Calculated properties

| formula | space group | functional | remark | alloy formation enthalpy from the I4/mmm parent compounds LaPd₂Zn₂ and LaPd₂Hg₂ [meV per atom] |
|---|---|---|---|---|
| La2Pd4Zn3Hg | C222 | r2SCAN+SOC | doubtful: it includes the strain energy of another functional's geometry | 3.398 |